Computed values

At the PBE level, β-Ge<sub>3</sub>N<sub>4</sub>(0001) in P6<sub>3</sub>/m, no. 176 (d<sub>slab</sub> = 4.7 Å) shows a conduction band minimum below the vacuum level of 5.77 eV.
At the vdW-DF level, the (100) surface of Al5N3As2 in I-4m2 (7.1 Å film) shows a conduction band minimum below the vacuum level of 3.77 eV.
According to SCAN, the (010) surface of cotunnite-type CaH2 in Pnma (7.1 Å film) has a conduction band minimum below the vacuum level of 1.12 eV.
At the PBE level, a sheet of WSTe (remark: doubtful) shows a conduction band minimum below the vacuum level of 4.47 eV.
According to optB88-vdW, a sheet of YLaO<sub>2</sub>I<sub>2</sub> in Imma, no. 74 (1L nanosheet) has a conduction band minimum below the vacuum level of 2.79 eV.
According to PBEsol, a sheet of HfS<sub>3</sub> has a conduction band minimum below the vacuum level of 4.91 eV.
According to PBEsol, Y<sub>2</sub>O<sub>3</sub>(010) in Pccn, no. 56 (d<sub>slab</sub> = 12.1 Å) has a conduction band minimum below the vacuum level of 1.89 eV. As measured, Y2O3 (Ia-3) has an electron affinity of 1.84 eV.
According to PBE+D3(BJ), a sheet of 2H-SnS2 in P-3m1 (5 layers) has a conduction band minimum below the vacuum level of 5.22 eV. In experiments on SnS2 (P-3m1), the electron affinity is 4.24 eV.
According to r²SCAN, BAl<sub>2</sub>P<sub>2</sub>As(100) in Imm2, no. 44 (d<sub>slab</sub> = 9.2 Å) has a conduction band minimum below the vacuum level of 4.56 eV.
According to PBEsol, AlGa<sub>3</sub>InAs<sub>5</sub>(010) in Imm2, no. 44 (d<sub>slab</sub> = 4.1 Å) has a conduction band minimum below the vacuum level of 3.81 eV.
At the HSE06 level, a sheet of InCuTe<sub>2</sub> in P-4m2, no. 115 (1L nanosheet) shows a conduction band minimum below the vacuum level of 3.40 eV.
At the LDA level, Ge<sub>5</sub>SSe<sub>2</sub>Te<sub>2</sub>(010) in Cm, no. 8 (d<sub>slab</sub> = 6.0 Å) (remark: doubtful: the cell's symmetry or starting geometry may have kept it from a lower structure) shows a conduction band minimum below the vacuum level of 4.37 eV.
According to PW91, SnGe<sub>2</sub>SeTe<sub>2</sub>(11-20) in P3m1, no. 156 (d<sub>slab</sub> = 8.4 Å) has a conduction band minimum below the vacuum level of 4.11 eV.
At the PBEsol level, the (110) surface of chalcopyrite AgInS2 in I-42d (4.1 Å film) shows a conduction band minimum below the vacuum level of 4.06 eV.
According to PBE, ZnCdS<sub>2</sub>(11-20) in P3m1, no. 156 (d<sub>slab</sub> = 5.9 Å) has a conduction band minimum below the vacuum level of 3.92 eV.
At the r²SCAN level, the (0001) surface of α-quartz GeO2 in P3121 (9.6 Å film) shows a conduction band minimum below the vacuum level of 4.80 eV.
According to LDA, a (0001) film of Si<sub>3</sub>N<sub>4</sub> (with a thickness of about 7 Å) has a conduction band minimum below the vacuum level of 4.15 eV.
According to PBE, Al<sub>5</sub>P<sub>2</sub>As<sub>3</sub>(11-20) in R3m, no. 160 (d<sub>slab</sub> = 6.0 Å) has a conduction band minimum below the vacuum level of 5.06 eV.
At the PBEsol level, GeSnO<sub>4</sub>(010) in Cmmm, no. 65 (d<sub>slab</sub> = 10.0 Å) shows a conduction band minimum below the vacuum level of 6.44 eV.
At the LDA level, a sheet of Bi<sub>2</sub>MnSe<sub>2</sub>Te<sub>2</sub> in R3m, no. 160 (2 layers thick) (remark: doubtful) shows a conduction band minimum below the vacuum level of 5.19 eV.
According to PBEsol, the (11-20) surface of MgCdSe2 in R3m (6.5 Å film) has a conduction band minimum below the vacuum level of 3.87 eV.
According to WC, AlGaNP(11-20) in R3m, no. 160 (d<sub>slab</sub> = 7.1 Å) has a conduction band minimum below the vacuum level of 4.50 eV.
According to PBE, wurtzite CdS(10-10) (d<sub>slab</sub> = 10.9 Å) has a conduction band minimum below the vacuum level of 4.50 eV. Measurements on CdS (P63mc) find an electron affinity of 4.5 eV (n-type).
According to PBEsol, the (11-20) surface of GeSb2Se4 in R-3m (3.8 Å film) has a conduction band minimum below the vacuum level of 4.05 eV.